Q: What does optB88-vdW//rev-vdW-DF2 give for the (001) surface plane of CuAl (C2/m) (outer planes as cut: Al/Cu/Cu/Al2Cu at depths of 0.0/1.2/1.3/2.6 Å, axes: 12.1 × 4.1 × 6.9 Å) (remark: not checked against measurements)?
A: The surface energy σ (at mid-range chemical potentials) is 1.72 J/m2.

Q: What does ωB97M-V//r2SCAN+rVV10 give for the etch step (*O)Si(CH3)3 + H2O(g) → *OH + Si(CH3)3(OH)(g) (H2O breaking the last Si-O back bond) on α-cristobalite SiO2(101) with mixed OSiMe3/OH termination (2.4 and 2.4 nm⁻², respectively) (1.63 nm² surface cell) (remark: r2SCAN+rVV10 missed its lab check on barriers; a higher saddle may lie on the way)?
A: The Ea from the adsorbed state is 1.80 eV, the transition-state energy relative to the separated reactants is 1.06 eV and the ETS − E_products(ads) is 1.68 eV.

Task: estimate the r2SCAN result for polar orthorhombic (Pca21) HfO2 with Gd on 3.12% of the cation sites and Ta on 3.12% of the cation sites (zero stress, single Hf30GdTaO64 SQS cell, homogeneous polarization switching with polar and spacer layers interchanged) (remark: not checked against measurements; another path to the same state is lower).
Answer: polarization switching barrier 57.6 meV per formula unit

Task: estimate the r2SCAN result for an In atom (bonded to 5 O; 2.80 Å from the defect) at an O vacancy (charge 0; the missing O was bonded to 2 In, 1 Ga and 1 Zn; nearest metals Ga at 1.5 Å, Zn at 2.2 Å, In at 2.3 Å, In at 2.8 Å and Ga at 3.3 Å) in InGaZnO4 (amorphous, quench rate = 270 K/ps) (remark: not checked against measurements; a learned potential made the glass; with the core hole its sign may differ).
Answer: initial-state indium 1s core-electron binding energy minus its mean value in the film without defects 0.15 eV and initial-state chemical shift of the In 1s XPS binding energy from the same atom's defect-free value 0.45 eV

Q: What does HSE06 (partly with r2SCAN force constants) + T-matrix and Boltzmann transport give for the Sb_In defect in zinc-blende InP (charge state +2, free-carrier scattering neglected, defect concentration 1 × 10²⁰ cm⁻³) (remark: the same calculation in r2SCAN missed its lab check on dopants that give free carriers; the defect's scattering is probably a little low)?
A: The phonon thermal conductivity degradation (T = 300 K) is 37 % and the 300 K thermal resistivity rise due to defects is 8.3 m K/kW.

Task: estimate the r2SCAN molecular dynamics result for a primary Ge recoil in Ge (Fd-3m) (PKA bonded to 4 Ge, 144-atom supercell, T = 0 K, recoil about 3° off [110] and 37° from the direction to a bonded neighbor, impact parameter 0.2 Å with the Ge atom 4.0 Å ahead, single trajectory at a PKA energy of 32.6 eV).
Answer: PE at 666.6 fs, referenced to the perfect lattice 14.86 eV, PE at 1000.85 fs, referenced to the perfect lattice 11.76 eV and PE at 1495.85 fs, referenced to the perfect lattice 8.96 eV

Q: What does r2SCAN+rVV10//rev-vdW-DF2 give for OSiO(ads) → SiO(ads) + O(ads) on the Rh(211) surface (remark: not checked against measurements; the slab's lower magnetic state isn't used)?
A: The reaction energy at infinite separation of the adsorbed species is 0.39 eV.

Q: What does PBEsol give for the band of the antisymmetric Si-N stretch of NH bonded to two Si (mixed with the bend of NH bonded to two Si; motion of the slab's own bonds; 9 modes per cell) on β-Si3N4(0001) functionalized with NH2 at 6.0/nm² and NH at 6.0/nm² (cell area 1.5 nm²) (remark: not checked against measurements)?
A: The infrared band strength per cell for out-of-plane polarisation is 30 km/mol.

Task: estimate the B2GP-PLYP-D3(BJ)//ωB97X-D3(BJ) result for gaseous AlMe3(AsH3) (name: (arsine)trimethylaluminium) (remark: not checked against measurements).
Answer: VIE 9.16 eV, adiabatic ionization energy (AIE) 8.17 eV, EA_ad (anion is a loosely bound fragment complex) 0.34 eV and E(neutral) − E(anion) at the optimised anion geometry (weakly bound fragments) 2.69 eV

Task: estimate the scalar-relativistic LDA result for an isolated V⁰–Ge⁰ atom pair (lowest state found, referenced to the free atoms) (remark: not checked against measurements).
Answer: V(r = 0.25 Å) 7919.7 eV, V(r = 0.3 Å) 5136.1 eV, V(r = 0.35 Å) 3525.0 eV, V(r = 0.4 Å) 2496.3 eV, V(r = 0.45 Å) 1730.9 eV and V(r = 0.5 Å) 1225.0 eV

Task: estimate the transition-state theory on RPBE//r2SCAN+rVV10 result for the reaction SnH3* + H* → SnH2* + H2(g) (elimination from an adsorbed fragment; the group's H leaves with the other site's H) at neighbouring atoms of two dimers in one row (Ge-SnH3 and Ge-H) on otherwise H-terminated Si(001)-(2×1) (2.36 nm² surface cell) (remark: not checked against measurements; a spin crossing wasn't calculated).
Answer: base-10 logarithm of the barrier-crossing rate constant in s⁻¹ at 400 °C 2.5, base-10 logarithm of the barrier-crossing rate constant in s⁻¹ at 600 °C 5.1, base-10 logarithm of the barrier-crossing rate constant in s⁻¹ at 800 °C 6.8 and base-10 logarithm of the barrier-crossing rate constant in s⁻¹ at 1000 °C 8.0

Task: estimate the TASK result for interstitial H near the SiO2/Si(110) interface (d = 0.0 Å into Si from interface 2, O-bonded (1) for q = +1, Si-bonded (1) for q = -1) (remark: one site in one model; its depth differs with its charge; the same calculation in HSE06 missed its lab check).
Answer: energy of the +1/-1 charge transition level above the valence-band maximum of silicon 0.45 eV

Task: estimate the r2SCAN+rVV10 result for the etch step F2(g) → F (near the surface, with no covalent bond to it) + F (on its neighbour Si), with the surface's C-Si parted (the first reaction of F2 near the C-Si back bond of (*Si)3CF) on 4H-SiC(000-1), with one F on each top C atom (0.98 nm² surface cell) (remark: on the hexagonally stacked one of this polytype's two terraces).
Answer: F···F separation in the transition state, a bond that is broken 1.63 Å and minimum possible magnitude of the TS imaginary frequency 358 1/cm

Task: estimate the RPBE result for Ti solute at the Σ3 (111)[1-10] STGB in fcc Ir (A = 0.77 nm² per solute) (remark: only its sign in r2SCAN was checked against measurements).
Answer: Δ(2γ_int) per solute atom in the Rice-Wang model, solute at its most stable site on either fracture surface (negative = embrittling) -0.31 eV

Task: estimate the optB88-vdW//r2SCAN+rVV10 result for the reaction HfCp(NMe2)3 → C11H22HfN3* + H* (by C-H scission; HfCp(NMe2)3 = (cyclopentadienyl)tris(dimethylamido)hafnium) at a full inhibitor layer of thiophene (bound by thiophene → C4H4S*; 2.7 per nm²) on bare W(110) surface (1.48 nm² supercell) (remark: not checked against measurements; a product has no bond to the surface, and might desorb).
Answer: ΔE_rxn (separated reactants → adsorbed products) -0.21 eV

Task: estimate the harmonic transition-state theory on r2SCAN+rVV10//rev-vdW-DF2 result for the reaction C2H6* → 2 CH3* on Si-terminated C54-TiSi2(111) (remark: the same calculation in rev-vdW-DF2 missed its lab check on barriers).
Answer: base-10 logarithm of the forward reaction rate constant in s⁻¹ at 200 °C -13.0, base-10 logarithm of the forward reaction rate constant in s⁻¹ at 300 °C -8.6, base-10 logarithm of the forward reaction rate constant in s⁻¹ at 400 °C -5.5, log₁₀(k_−1/s⁻¹), reverse step, per site with θ = 1 for each reacting adsorbate, T = 300 °C -8.0 and log₁₀ of the surface reaction probability per collision from the gas phase at 300 °C -20.7

Q: What does r2SCAN ΔSCF give for a Ga atom (neighbours O at 1.81, 1.84 and 1.85 Å; H at 1.66 Å; nearest metal Zn at 2.98 Å; 1.66 Å from the defect) at an O vacancy holding one H (charge +1; as H on metal; the missing O was bonded to 1 Ga and 2 Zn; nearest metals Ga at 1.8 Å, Zn at 2.0 Å, Zn at 2.5 Å, Zn at 3.5 Å and Zn at 3.7 Å) in amorphous multicomponent oxide with In, Ga and Zn cations in a mole ratio of 1:1:2 (remark: not checked against measurements; a learned potential made the glass; without the cell's charged background, about 0.2 eV higher per unit of positive charge)?
A: The gallium 2p core-level binding energy minus its mean value in the film without defects is 0.43 eV.

Q: What does r2SCAN ΔSCF on HSE06 geometries give for a Zr atom (bonded to 6 O at 2.00 to 2.73 Å; 1.8 Å from the defect's centre; 1.3 Å into the orthorhombic Hf0.5Zr0.5O2 from the interface) at an O vacancy (charge 0; 0.4 Å into the orthorhombic Hf0.5Zr0.5O2 from the interface) in a stack of orthorhombic Hf0.5Zr0.5O2(100) on amorphous SiO2 (remark: atoms' shifts narrowly missed their lab check; one small model of the interface; the alloy is an ordered stand-in)?
A: The Zr 3d binding energy shift with respect to the same atom without the defect is -1.10 eV.

Task: estimate the r2SCAN + Boltzmann transport with a constant relaxation time result for B2 OsSi (r2SCAN lattice parameters and atomic positions) (remark: this method missed its lab check on Hall coefficients for a constant mean free path; the mean Hall coefficient's sign depends on the scattering that is assumed).
Answer: ordinary RH (295 K, B → 0) -0.020 ×10⁻¹⁰ m³/C

Task: estimate the ωB97M-V//ωB97X-D3(BJ) result for the gas-phase dissociative ionization e⁻ + Ru(EtCp)Et → RuEt⁺ (rearranged) + EtCp + 2 e⁻ (remark: not checked against measurements).
Answer: thermochemical onset at 0 K 10.79 eV

Task: estimate the r2SCAN-D4//ωB97X-D3(BJ) result for the gas-phase ion-pair formation e⁻ + Ni(C2Me2)(CO)2 → Ni(C2Me2)(CO)⁻ + CO⁺ + e⁻ (C2Me2: 2-butyne) (remark: not checked against measurements; the double hybrid and the other functionals disagree).
Answer: thermochemical onset at 0 K 15.05 eV

Q: What does r2SCAN on r2SCAN+rVV10 geometries give for a C atom (in C6H15O3Si; bonded to 2 H, O and C; one of 2 alike) of reacted Si(OEt)4 (split into C6H15O3Si (on Si) and C2H5O (on Si)) on bare Si(100), with buckled dimers (p(2×2)) (coverage 0.85 per nm²) (remark: other products may be lower; less sure, as electrons probably drifted into a level that the hole pulls down)?
A: The final-state Bader charge of C, including the core-hole charge is -0.55 e and the extra electrons in the adsorbate's Bader volumes with the core hole relative to the ground state (overestimate of charge transfer) is 0.19.

Task: estimate the r2SCAN result for interstitial C in wurtzite AlN (P63mc) (in its lowest form at each charge) (remark: not checked against measurements).
Answer: lowest eigenvalue of the elastic dipole tensor in charge state +2, with the Fermi level at the VBM (positive for lattice expansion) 8.4 eV, middle principal elastic dipole moment at charge +2, Fermi level at VBM (sign convention: positive expands the crystal) 8.4 eV and elastic dipole tensor, max. principal value (q = +2, EF at VBM, > 0 for expansion) 30.6 eV

Q: What does HSE06 on r2SCAN+rVV10 geometries give for Hf0.5Zr0.5O2:Ge (6.25 cat%) in the monoclinic P21/c phase (polar-phase (111) in-plane lattice, ε∥ = +1%, this phase in its lowest-energy epitaxial orientation, single quasirandom Hf15Zr15Ge2O64 supercell) (remark: not checked against measurements; the monoclinic phase is strongly distorted)?
A: The total energy relative to the ferroelectric orthorhombic (Pca2_1) film is 6.8 meV per formula unit.